1. a free-standing (100) film of 6 cation layers cut from polar orthorhombic (Pca21) ZrO2, polar axis c, 1×2 cell, bare, doped with 2 Dy for Zr and 1 O vacancy per 51 Å² cell, dopants in the second cation layer: one-shot HSE06 on r2SCAN+rVV10 orbitals and geometries (remark: the same calculation in r2SCAN+rVV10 missed its lab check; the doped film is only metastable; the doped film is only metastable with the dopants in the middle; includes a rearrangement of a face with the dopants in the middle) segregation energy of dysprosium relative to the middle of the film, negative if favourable -0.103 eV per Dy
2. free-standing Hf$_{0.5}$Zr$_{0.5}$O$_{2}$ slab (parent phase: monoclinic P21/c, orientation: (001), cation layers: 6), Hf and Zr in alternate planes, 2×1 cell, bare, doped with 2 Dy for Hf and 1 O vacancy per 53 Å² cell, dopants in the outermost cation layer at the face with the lower vacuum level before doping: r2SCAN on r2SCAN+rVV10 geometries (remark: the same calculation in r2SCAN+rVV10 missed its lab check) segregation energy of dysprosium relative to the middle of the film, negative if favourable -0.691 eV per Dy